Simulation summary

## SnTe3 [R-3m]
DFT-r2SCAN results
formation energy per atom: 0.0 eV per atom